Computed values

r²SCAN+rVV10 gives SbF5 (space group C2/c) a Sb 5s electron count per atom (filled states) of 0.6, an occupied Sb 5s band center relative to the valence band maximum of -7.17 eV, a Sb 5p electron count per atom (filled states) of 0.8, an occupied Sb 5p band center relative to the valence band maximum of -3.82 eV, a F 2p electron count per atom (filled states) of 5.5 and an occupied F 2p band center relative to the valence band maximum of -1.74 eV.
r²SCAN predicts that Pt7InSi2 (space group I4/mmm) has an interband imaginary permittivity ε″ at 3 eV of 12 and an interband imaginary permittivity ε″ at 5 eV of 7.2.
r²SCAN gives V6CoGa (space group Pm-3) a total magnetic moment per atom of 0.00 μB per atom.
r²SCAN+rVV10 shifted to the HSE06 gap gives PbTcCl6 (space group C2/m) a refractive index extrapolated to infinite wavelength of 2.08, a high-frequency relative permittivity of 4.33, a refractive index at 589 nm of 2.20, a static electronic birefringence of 0.232, a Δn at 589 nm of 0.304 and an Abbe number Vd of 9.3.
r²SCAN predicts that Ti4Sb3 (space group I-43d) has a modulus of rigidity (G) of 62.8 GPa, a Young's modulus of 158 GPa, a Poisson's ratio of 0.26, a ρ of 6.73 g/cm^3, a bulk modulus −V(∂P/∂V) of 109 GPa and a universal elastic anisotropy index of 0.12.
r²SCAN predicts that Pd7SnSb2Te2 (space group I4/mmm) has an orbital-resolved DOS at EF for Te 5p (eV⁻¹ per Te atom) of 0.57.
r²SCAN predicts that La3Pd3Cu2 (space group Cmcm) has a DOS at the Fermi level of 0.54 per eV per atom.
r²SCAN predicts that RbBaF6 (space group Pm-3) has a total magnetic moment per atom of 0.00 μB per atom.
r²SCAN predicts that Ti2TaV2B6 (space group Cmmm) has a B 2p electron count per atom (filled states) of 2.6 and a centroid of the occupied B 2p PDOS (EF = 0) of -4.62 eV.
r²SCAN+U predicts that CeCoFe2O6 (space group Pnn2) has a cerium site moment of 0.03 μB and a cobalt site moment of 2.56 μB.
r²SCAN predicts that Ag3Au3Ga2 (space group Cmcm) has an average QTAIM charge of Ag of 0.14 e, an average QTAIM charge of Au of -0.54 e and an average QTAIM charge of Ga of 0.60 e.
r²SCAN+rVV10 gives Zr5P2S4 (space group R-3m) a Re(ε) at 633 nm of -8.3 and a dielectric loss factor ε″ at 633 nm wavelength of 24.